Simulation summary

rhombohedral Nb₅W₂ intermetallic in R3̄m, in the V₅W₂ lattice by OFR2 -> density of states within about 0.2 eV of the Fermi level 0.690 states/eV per atom
monoclinic chromium(II) diphosphate in C2/m by PBEsol+DMFT -> largest lasting moment of a d shell in the paramagnet 3.920 μB, largest instantaneous moment of a d shell 3.963 μB
tetragonal molybdenum phosphide in I4₁md by DFT-r2SCAN -> density 7.286 g/cm³, mean distance to the nearest neighbour 2.452 Å, lattice constant a 3.213 Å, lattice constant c 11.21 Å, mean distance from the Mo site to its 6 nearest neighbours 2.459 Å; vs expt.: MoP (hexagonal, P-6m2): density 7.34 g/cm³ (298 K)
rhombohedral indium gallium nitride (In₅Ga₂N₇) in R3m by MACE-MPA-0 (machine-learned potential) -> bulk modulus 120 GPa
rhombohedral CeIr₃ intermetallic in R3̄m by DFT-PBEsol -> density of states within about 0.4 eV of the Fermi level 1.498 states/eV per atom
tetragonal lanthanum nickel indium silicide (La₂Ni₄InSi₃) in P4̄m2 by MACE-MPA-0 (machine-learned potential) -> formation energy -0.66 eV/atom
cubic GeMg₂S₄ in Fd3̄m by DFT-PBEsol (remark: doubtful: the gap is so narrow that the bands may be inverted) -> hole mass (harmonic mean over directions) 0.225 m_e
monoclinic Nb₂NiBi intermetallic in P2₁/m, +1% (010) biaxial strain by HSEsol+SOC -> density of states within about 0.2 eV of the Fermi level 0.544 states/eV per atom, energy relative to the unstrained cell 1.469 meV/atom, mean in-plane stress, positive in tension 1.127 GPa
tetragonal ZnZr₄In₅ intermetallic in P4/mmm by vdW-DF3-opt2 -> density of states within about 0.2 eV of the Fermi level 0.593 states/eV per atom
ReCo3 in P63/mmc by SevenNet-0 (machine-learned potential) -> bulk modulus 298 GPa
tetragonal Ti₂MnIn intermetallic in P4/mmm by DFT (LDA) -> formation energy -0.31 eV/atom
Ir5Ga3 in Cmmm by MACE-MPA-0 (machine-learned potential) (remark: without LO-TO splitting) -> highest zone-center phonon frequency 227 cm-1
cubic lithium vanadium ruthenium silicide (LiVRuSi) in F4̄3m, in the LiTaRuSi lattice by evGW0@r2SCAN -> computed band gap 0.60 eV
Ti2Nb7 in C2/m, at 2 GPa by r2SCAN+SOC -> volume 17.6 Å³/atom
CuAu-ordered Ga2PAs in P-4m2, +2% biaxial strain in the (001) plane, other dimensions held by HSE06@PBE -> computed band gap 1.54 eV; vs expt.: unstrained GaP0.5As0.5 (alloy, F-43m): band gap 2.05 eV
NbIrCu4 in F-43m by r2SCAN+rVV10 -> formation energy -0.16 eV/atom
tetragonal gallium vanadate in I4₁/a by SCAN+rVV10 -> mean electron effective mass 1.90 m_e
trigonal RuNiAl intermetallic in P3m1 by DFT-r2SCAN (remark: doubtful) -> bulk modulus 190 GPa
Ni2V2O7 in C2/c by r2SCAN+rVV10 (remark: not the ground state) -> net magnetic moment 0.36 μB/atom
tetragonal As₄CdFeGe₂ in I4̄ by DFT-PBEsol -> formation energy 0.07 eV/atom
monoclinic In₅NPSb₃ in Cm by DFT-PBEsol -> volume 27.8 Å³/atom
C2N4O4S3 in C2/c, at 3 GPa by HSE06+D3 -> computed band gap 2.50 eV
rhombohedral HfI₂O in R3m, under 1.5 GPa pressure by PET-OMAD-S+D3(BJ) (machine-learned potential) -> volume 21.6 Å³/atom
rhombohedral ordered AlP₀.₂Sb₀.₈ in R3m, +1.5% (0001) biaxial strain by DFT-PBEsol -> volume 28.0 Å³/atom